DFT results

Crystal  Theory  Remark  lg(k_fwd/s⁻¹) at 200 °C  lg(k_fwd/s⁻¹) at 300 °C  lg(k_fwd/s⁻¹) at 400 °C  log10 kb (s⁻¹ per site, unit coverages) at 300 °C
C–O bond scission in cyclo[CH(O)CHCHCHCH]* to give C5H5* and O* on W(110)  harmonic transition-state theory on optB88-vdW//rev-vdW-DF2  the same calculation in rev-vdW-DF2 missed its lab check on barriers  11.4  11.8  12.0  -2.3